| crystal | symmetry | theory | result |
|---|---|---|---|
| HfCuKSe₃ | Cmcm, No. 63 | the study of doping limits (r2SCAN, against HSE06's band edges) | p-type Fermi-level pinning energy above the valence-band maximum -0.72 eV; depth of the n-type pinning level below the bottom of the conduction band 0.17 eV |
| Ga₆Sr₅O₁₄ | P2₁/c, No. 14 | r2SCAN | G 37 GPa; Young's modulus E 100 GPa |